- tetragonal ordered GaAs0.25Sb0.75 (space group P-4m2), neutral arsenic interstitial, periodic cell with 32 atoms: BEEF-vdW computed energy separation between the highest filled and lowest empty states 0.000 eV
- orthorhombic YPtAg(010) slab (space group Cmcm), 19.0-Å-thick slab: PBEsol surface energy γ 1.6 J m-2
- orthorhombic Ir2Si(010) slab (space group Pnma), 8.0-Å-thick slab: r2SCAN+SOC electronic density of states near the Fermi level (within about 0.2 eV) 0.744 states/eV per atom
- trigonal Na2RuF6 (space group P-31m), sodium-site rubidium, 1 in every 6 substituted: PBEsol electronic density of states near the Fermi level (within about 0.4 eV) 0.444 states/eV per atom, spin polarisation in the vicinity of the Fermi level -99.43 %, cell spin magnetic moment 6 μ_B, largest on-site spin moment 1.248 μ_B
- Na3TaS4 (space group I-42m): PBEsol incompressibility 24 GPa
- tetragonal CuGa2AsTe2(100) slab (space group I-4m2), 4.2-Å-thick slab: MS0 (remark: doubtful: it includes the strain energy of another functional's geometry) surface energy γ 0.4 J m-2
- tetragonal Nb3Ru4Al(110) slab (space group P4/mmm), 10.8-Å-thick slab: HSE06 (remark: doubtful: it includes the strain energy of another functional's geometry) surface energy γ 2.3 J m-2
- BaMgO2 (space group Pnma): PBEsol unit-cell edge length a 5.955 angstrom, b-axis lattice constant 3.465 angstrom, c-axis length 11.98 angstrom, crystallographic density Dx 5.203 g/cm³, nearest-neighbor distance averaged over all atoms 2.168 angstrom, shortest interatomic distance d_min 1.956 angstrom
- hexagonal Hf3IrAu2Al3(10-10) slab (space group P-62m), 17.3-Å-thick slab: LDA (remark: doubtful: it includes the strain energy of another functional's geometry) surface energy γ 2.3 J m-2
- rhombohedral ScHf2NbCo8 (space group R3m), cobalt-site rhodium (site 2 of 4), 1 in every 24 substituted: r2SCAN electronic density of states near the Fermi level (within about 0.4 eV) 1.228 states/eV per atom
- scheelite LuVO4, vanadium-site lead, 1 in every 4 substituted: PBEsol computed max. energy gap near EF 2.409 eV, computed energy separation between the highest filled and lowest empty states 0.000 eV [expt.: undoped LuVO4 (I41/amd): band gap = 3.8 eV (single crystal)]
- rhombohedral TlO3Cl (space group R3m), neutral chlorine-on-thallium antisite defect, periodic cell with 35 atoms: r2SCAN average outward relaxation of the first-neighbor shell around the defect 0.363 angstrom, maximum host-atom displacement 0.504 angstrom
- tetragonal TiMnAl2 (space group P4/mmm): HSE06 electronic density of states near the Fermi level (within about 0.2 eV) 0.390 states/eV per atom, spin polarisation in the vicinity of the Fermi level -40.39 %, largest on-site spin moment 3.686 μ_B
- orthorhombic Pt13Ni3 (space group Amm2), neutral missing platinum atom (site 6 of 7), periodic cell with 32 atoms: HISS (remark: doubtful: the run may have ended in a false, metastable or unconverged electronic or spin state) electronic density of states near the Fermi level (within about 0.4 eV) 0.454 states/eV per atom, spin polarisation in the vicinity of the Fermi level -21.79 %, cell spin magnetic moment 17.95 μ_B, largest on-site spin moment 1.534 μ_B
- tetragonal BaAgCuSb2 (space group P4/nmm): TM electronic density of states near the Fermi level (within about 0.2 eV) 0.378 states/eV per atom
- tetragonal FrK2NbO4 (space group I-42m), neutral francium interstitial, periodic cell with 32 atoms: HSE06 computed max. energy gap near EF 4.836 eV, computed energy separation between the highest filled and lowest empty states 0.000 eV
- tetragonal V2FeNiSn2 (space group I-42d): PBEsol unit-cell edge length a 5.759 angstrom, c-axis length 11.50 angstrom, crystallographic density Dx 7.905 g/cm³, nearest-neighbor distance averaged over all atoms 2.454 angstrom, shortest interatomic distance d_min 2.439 angstrom
- triclinic Y6CoI10 (space group P-1), neutral lithium interstitial, periodic cell with 34 atoms: r2SCAN+rVV10 computed max. energy gap near EF 0.520 eV, computed energy separation between the highest filled and lowest empty states 0.228 eV
- orthorhombic HfTaV2Ge2 (space group Cmcm): MACE-MPA-0 (machine-learned potential) ΘD (elastic) 345.3 K
- trigonal HfSnS3Se (space group P3m1): HSE06+D3(BJ) computed max. energy gap near EF 1.194 eV, computed energy separation between the highest filled and lowest empty states 1.194 eV
- tetragonal LaRhSn5 (space group P4/mmm), tin-site gallium (11-fold site), 1 in every 20 substituted: r2SCAN (remark: doubtful: the cells may differ in a second way, such as a distortion that only some of them made, so their differences needn't come from the stated change) unit-cell edge length a 4.669 angstrom, c-axis length 7.965 angstrom, average of the 11 shortest interatomic distances from the doping site 3.123 angstrom, per-atom volume change ΔV/V0 0.055 %
- CuBi, bismuth-site antimony (11-fold site) in a sheet, 1 in every 16 substituted: HSE06 (remark: doubtful) electronic density of states near the Fermi level (within about 0.4 eV) 0.269 states/eV per atom
- cubic TaIrZn2(110) slab (space group F-43m), 8.7-Å-thick slab: HISS E_vac − EF 4.6 eV
- monoclinic Ca4H6BrCl (space group C2/m): r2SCAN transverse elastic wave velocity in the polycrystal 3.318 km s⁻¹, ΘD (elastic) 448.6 K
- trigonal HfPdNiAl(10-10) slab (space group P-3m1), 10.8-Å-thick slab: MACE-MPA-0 (machine-learned potential) surface energy γ 2.1 J m-2
- triclinic Sc5O2 (space group P-1), scandium-site vanadium (site 3 of 3), 1 in every 20 substituted: MS-B86bl electronic density of states near the Fermi level (within about 0.4 eV) 0.923 states/eV per atom
- HfWO4 (space group Cmmm): r2SCAN cell volume per atom 12 Å^3/atom
- tetragonal Pd5Zn4Al(110) slab (space group P4/mmm), 8.8-Å-thick slab: optB88-vdW computed band gap Eg 0.0 eV
- Nb2Mn3Al (space group P63/mmc), (10-10) surface, 8.3 Å film: PBEsol total magnetic moment per atom 0.4 μ_B/atom
- monoclinic WMoS3Te (space group Cm), isolated sheet, 2-layer stack: r2SCAN+D3(BJ) cleavage energy Ecl 0.5 J m-2
- tetragonal FeNi2 (space group I4_1/amd): MACE-MPA-0 (machine-learned potential) cell volume per atom 11 Å^3/atom
- orthorhombic La2InBi5 (space group Cmmm), indium-site lead, 1 in every 4 substituted: LDA electronic density of states near the Fermi level (within about 0.4 eV) 0.537 states/eV per atom